Computed values

Formula; Space group; Functional; Average distance between Zn and its 3 nearest neighbours [Å]; Average distance between Cd and its 3 nearest neighbours [Å]
Sr4ZnCdP2As2; Pm; hybrid DFT (HSE06); 2.474; 2.602
Sr6Ir3ZnCd2; Cm; DFT (PBEsol); 2.477; 2.662